We ran r2SCAN on interfacial Mg in the Mo(110)/Ta-TaN(0001) coincidence interface (Ta-terminated TaN, WC structure type) (most stable site, one solute atom per 1.05 nm², matched at 15:14 surface cells, rotated by 0.4°, TaN strained by 1.4% and -0.7%) (remark: an idealized interface, with no sites tried inside the TaN) and found that its solute-to-nearest-Mo distance for the Mg solute is 2.73 angstrom, its solute-to-nearest-Ta distance for the Mg solute is 2.78 angstrom, its atoms-in-molecules (AIM) charge of the Mg solute atom is 1.55 e and its V_Voronoi of the Mg solute is 16.8 Å3.